{"compound": "tetragonal ordered Cr2In0.5Ga0.5", "space_group": "P4/nmm, no. 129", "method": "DFT (r2SCAN)", "remark": "doubtful", "spin polarisation near the Fermi level [%]": -2.13, "largest spin moment on one atom [μB]": 3.063}
{"compound": "Hf2Si", "space_group": "P-62m", "method": "BEEF-vdW", "transverse speed of sound in a polycrystal [km/s]": 2.789, "elastic Debye temperature [K]": 345.4}